DFT results

| formula | space group | theory | lowest optical phonon frequency at Γ (imaginary shown as negative) [cm-1] |
|---|---|---|---|
| ScBN2 | P3m1 | PET-MAD-S 1.6 (machine-learned potential) | -170.9 |